Computed values

| Crystal | Space group | Case | experimental value | Functional | Remark | Result |
|---|---|---|---|---|---|---|
| SnSi5C4Ge2 | R3 | - | - | DFT-LDA | - | hole conductivity effective mass (directional harmonic mean) 0.410 m_e |
| FePtPdNi intermetallic | Pmmm | - | - | DFT (PBE) | - | magnetic moment per atom 1.18 μ_B/atom |
| FeCoPtNi intermetallic | Pmmm | - | - | DFT (PBE) | - | heat of formation -0.15 eV per atom |
| ω-titanium | - | - | - | LAK | - | near-Fermi-level density of states (DOS, window half-width ≈ 0.2 eV) 0.686 states/eV per atom; average v_F 1.981 10⁵ m/s |
| calcium lead fluoride (Ca3PbF8) | Cmmm | - | - | DFT (PBEsol) | - | heat of formation -3.71 eV per atom |
| MnRu2Co | P3m1 | - | - | DFT (PBEsol) | - | crystal density 11.04 g/cc; average nearest-neighbour interatomic distance 2.458 Å; cell parameter a 2.607 Å; cell parameter along the c axis 8.080 Å; average of the 12 shortest interatomic distances from the Ru site 2.594 Å |
| RhCo2CuAl2 intermetallic | P-4m2 | - | - | DFT (PBEsol) | - | crystal density 6.303 g/cc; average nearest-neighbour interatomic distance 2.385 Å; cell parameter a 4.116 Å; cell parameter along the c axis 10.52 Å; average of the 10 shortest interatomic distances from the Rh site 2.540 Å |
| Ta2N2PCl | Pc | (010) in-plane biaxial strain of -2% | - | PET-MAD-S 1.6 (machine-learned potential) | - | elastic strain energy 10.67 meV atom⁻¹; avg. in-plane stress (+ = tension) -6.235 GPa |
| Ga4TeSe2S | P3m1 | - | - | hybrid DFT (HSE06) | - | calculated band gap 1.36 eV |
| Al4P3As | Amm2 | - | - | r2SCAN+D4 | - | min. optical phonon freq. at Γ (imag. as negative) 91.80 cm-1; average high-frequency dielectric constant 7.521; long-wavelength index of refraction (isotropic average) 2.742 |
| 10H-zinc sulphide | - | (0001) in-plane biaxial strain of +1% | unstrained ZnS (phase not stated): density 4 g/cm³; unstrained ZnS (wurtzite 10H, P63mc): a = 3.824, c = 31.2 Å | DFT (PBEsol) | - | cell parameter a 3.825 Å; cell parameter along the c axis 30.76 Å; crystal density 4.151 g/cc; average nearest-neighbour interatomic distance 2.325 Å; distance from zinc to the closest atom in its first coordination shell 2.323 Å; maximum distance from Zn to its first-shell neighbors 2.334 Å |
| L12 LaPd3 | Pm-3m | - | - | DFT (PBEsol) | - | bulk modulus 130 GPa |
| Cu2Ga2SSe3 | P3m1 | - | CuGaS0.5Se1.5 (alloy, I-42d): optical gap 1.67 eV (absorption) | DFT-LDA | - | calculated band gap 0.00 eV |
| Sr2ZrHfO6 | Pmm2 | - | - | DFT-LDA | - | calculated band gap 3.44 eV |
| manganese nickel vanadium oxide (MnNiV4O12) | C2 | - | - | DFT (r2SCAN) | - | magnetic moment per atom 0.39 μ_B/atom |
| potassium iron hafnium oxide (KFeHf2O6) | Amm2 | - | - | DFT-LDA | - | largest on-site spin moment 3.801 Bohr magnetons |
| Al4TeSe2S | P3m1 | - | - | DFT (PBE) | - | calculated band gap 0.57 eV |
| tantalum vanadium sulfide (TaVS5) | I4mm | - | - | DFT (PBEsol) | - | near-Fermi-level density of states (DOS, window half-width ≈ 0.2 eV) 0.579 states/eV per atom |
| BiSbSeTe2 | Cm | - | - | rev-vdW-DF2 | - | heat of formation -0.22 eV per atom |
| tin aluminum hafnium oxide (SnAl2HfO6) | P4/mmm | external pressure of 4 GPa | - | DFT (PBE) | - | relative change in volume ΔV/V_0 -1.957 % |
| GeTi2O6 | C222 | - | - | DFT (PBE) | doubtful | electron band mass 1.58 m_e |
| copper silver iodide (Cu3AgI4) | P-43m | - | - | PET-OMAD-S+D3(BJ) (machine-learned potential) | - | heat of formation -0.30 eV per atom |
| Hf2VC3 | P-3m1 | - | - | DFT (PBEsol) | - | near-Fermi-level density of states (DOS, window half-width ≈ 0.2 eV) 0.385 states/eV per atom |
| AlB5N3P3 | Amm2 | - | - | DFT (r2SCAN) | doubtful: it includes the strain energy of another functional's geometry | heat of formation 0.02 eV per atom |